DFT results

formula & symmetry & case & functional & calculated band gap Eg [eV] \\
\hline
D022 vanadium trialuminide & I4/mmm & under biaxial strain of +1.2% in the (001) plane & LDA & 0.0 \\